DD-r2SCAN gives Se on O's site in InGaZnO4 (P2/m) (with its cations ordered, in its lowest form at each charge) (remark: not checked against measurements) a relaxation volume ΔV_rel of the +2 charge state, Fermi energy at the valence band edge of 21.6 Å³, a trace of the relaxation volume tensor for q = +2, EF at the CBM of 29.0 Å³, a dE_f/dε_∥ ((001) biaxial strain, tension positive, charge state +2, EF = E_VBM) of 3 meV/% and a strain coefficient of the formation energy for uniaxial stress along [100], tension positive, charge state q = +2, EF = VBM of -15 meV/%. DFT (PBEsol) predicts that the band of the O-H stretch of hydrogen-bonded OH bonded to Si (the higher in wavenumber of 2 such; one mode per cell) at the reacting site after the step O-H* + SiMe2(NMe2)2 → O-SiMe(NMe2)2* + CH4 on (101)-oriented alpha-cristobalite SiO2 with 4.9 Q3 Si-OH surface sites per nm² (1.6 nm² cell) (remark: the product may have lower forms) has an avg. bond length (stretching bonds) of 0.993 Å.